With PET-MAD-S 1.6+D3(BJ) (machine-learned potential), we obtain for HfRuIBr5 [Cm] (remark: doubtful: the cell and its end members may not have kept one structure) a mixing energy relative to HfRuI6 and HfRuBr6 in the P-31m structure of 1.121 meV atom⁻¹.